First-principles data

We ran PBE on B2 NiMn in No. 221 (biaxially strained by +2% in the (001) plane) (remark: doubtful) and found that its ΔE vs. the undeformed cell is 2.943 meV per atom.

When Ga3AlN2As2 in No. 35 (biaxially strained by +0.5% in the (001) plane) is calculated with MACE-MPA-0 (machine-learned potential) (remark: doubtful: it relaxed to a cell whose proportions differ from the given one's by over 8%), the ΔE vs. the undeformed cell is 0.215 meV per atom and the average in-plane normal stress (+ tensile, − compressive) is 0.407 GPa.

When 27R-SiC (biaxially strained by +2% in the (0001) plane) is calculated with PET-MAD-S 1.6 (machine-learned potential), the ΔE vs. the undeformed cell is 13.69 meV per atom and the average in-plane normal stress (+ tensile, − compressive) is 10.27 GPa.

We ran MACE-MPA-0 (machine-learned potential) on Mg2GeSnN4 in Pc (+1% biaxial strain in the (001) plane) and found that its ΔE vs. the undeformed cell is 1.869 meV per atom and its average in-plane normal stress (+ tensile, − compressive) is 2.240 GPa.

When Pt3Pd4NiSi8 in No. 6 (-3% axial strain in the [100] direction) is calculated with MACE-MPA-0 (machine-learned potential), the ΔE vs. the undeformed cell is 8.233 meV per atom and the uniaxial stress σ (positive in tension) is -6.186 GPa.

When zinc-blende GaAs in F-43m (+1% biaxial strain in the (001) plane) is calculated with bond-order (force field), the ΔE vs. the undeformed cell is 1.720 meV per atom and the average in-plane normal stress (+ tensile, − compressive) is 1.203 GPa.

When Mg6CdZnO8 in No. 123 (-1% axial strain in the [001] direction) is calculated with PBEsol, the ΔE vs. the undeformed cell is 0.771 meV per atom and the uniaxial stress σ (positive in tension) is -2.315 GPa.

When SnSiO4 in No. 3 (+3% strain along [100], no Poisson relaxation) is calculated with MACE-MPA-0 (machine-learned potential), the ΔE vs. the undeformed cell is 3.371 meV per atom and the uniaxial stress σ (positive in tension) is 2.355 GPa.

We ran PET-OMAD-S+D3(BJ) (machine-learned potential) on Hf3ZrO8 in No. 12 (biaxially strained by -2% in the (001) plane) and found that its ΔE vs. the undeformed cell is 8.544 meV per atom and its average in-plane normal stress (+ tensile, − compressive) is -5.871 GPa.

When zinc-blende ZnSe in No. 216 (biaxially strained by +3% in the (111) plane) is calculated with PBE+D3(BJ), the ΔE vs. the undeformed cell is 14.65 meV per atom and the average in-plane normal stress (+ tensile, − compressive) is 3.533 GPa.

We ran EAM (force field) on Fe2PtNi5 in No. 47 (biaxially strained by -1% in the (001) plane) and found that its ΔE vs. the undeformed cell is 1.056 meV per atom and its average in-plane normal stress (+ tensile, − compressive) is -1.562 GPa.

We ran PET-OMat-S (machine-learned potential) on Ge5SiN8 in No. 166 (biaxially strained by -0.8% in the (0001) plane) and found that its ΔE vs. the undeformed cell is 2.342 meV per atom and its average in-plane normal stress (+ tensile, − compressive) is -4.738 GPa.

We ran revPBE+D3 on wurtzite BN ((0001) biaxial strain, ε∥ = +2.4%, ε⊥ = 0) and found that its ΔE vs. the undeformed cell is 22.48 meV per atom and its average in-plane normal stress (+ tensile, − compressive) is 24.11 GPa.

We ran PET-MAD-S 1.6+D3(BJ) (machine-learned potential) on a sheet of SbAsN2 (biaxial in-plane strain ε = +2.25%) and found that its ΔE vs. the undeformed cell is 8.389 meV per atom and its mean normal membrane stress (tension positive) is 1.813 N/m.

We ran LDA on 2H-PbI2 (biaxially strained by +3% in the (0001) plane) and found that its ΔE vs. the undeformed cell is 6.004 meV per atom and its average in-plane normal stress (+ tensile, − compressive) is 0.796 GPa.

We ran PBEsol on ZrO2 in No. 137 ((001) biaxial strain, ε∥ = +2.4%, ε⊥ = 0) and found that its ΔE vs. the undeformed cell is 21.64 meV per atom and its average in-plane normal stress (+ tensile, − compressive) is 12.90 GPa.

When a sheet of W2ReMoO8 (+1.5% biaxial strain in its plane) is calculated with MACE-MPA-0 (machine-learned potential), the ΔE vs. the undeformed cell is 7.726 meV per atom and the mean normal membrane stress (tension positive) is 3.251 N/m.

We ran LDA on rock-salt PbTe in Fm-3m (+2% biaxial strain in the (001) plane) and found that its ΔE vs. the undeformed cell is 10.51 meV per atom and its average in-plane normal stress (+ tensile, − compressive) is 2.483 GPa.

When wurtzite AlN in P63mc (+0.75% biaxial strain in the (0001) plane) is calculated with PBE, the ΔE vs. the undeformed cell is 1.497 meV per atom and the average in-plane normal stress (+ tensile, − compressive) is 3.272 GPa.

We ran r2SCAN on Ta2NbV3N6 in No. 174 (biaxially strained by +1% in the (0001) plane) and found that its ΔE vs. the undeformed cell is 4.213 meV per atom and its average in-plane normal stress (+ tensile, − compressive) is 6.717 GPa.

We ran rev-vdW-DF2 on Mo4SSeTe6 in No. 156 (+0.75% axial strain in the [11-20] direction) and found that its ΔE vs. the undeformed cell is 0.471 meV per atom and its uniaxial stress σ (positive in tension) is 0.892 GPa.

We ran PET-OMat-S (machine-learned potential) on NbVO4 in No. 109 (-4.5% strain along [001], no Poisson relaxation) and found that its ΔE vs. the undeformed cell is 26.75 meV per atom and its uniaxial stress σ (positive in tension) is -16.32 GPa.

When Sr2LaNbO6 in Pmm2 (-1.5% biaxial strain in the (001) plane) is calculated with PBEsol, the ΔE vs. the undeformed cell is 2.723 meV per atom and the average in-plane normal stress (+ tensile, − compressive) is -1.732 GPa.

We ran PBE on Mg2AuAg in No. 225 (biaxially strained by +1.5% in the (111) plane) (remark: doubtful) and found that its ΔE vs. the undeformed cell is 3.555 meV per atom.